## CoNiSi4(100) slab (Pmmn), 7.5 Å thick layer
PBEsol results
work function: 5.1 eV